formula; space group; system; functional; result
BaSrCdAs2; Cmc21; -; HSE06 hybrid DFT; average volume per atom 30.7 Å³/atom
La2Rh4AlGe3; P-4m2; neutral aluminum interstitial, periodic cell with 30 atoms; r2SCAN+SOC; near-Fermi-level density of states (DOS, window half-width ≈ 0.4 eV) 0.493 states/eV per atom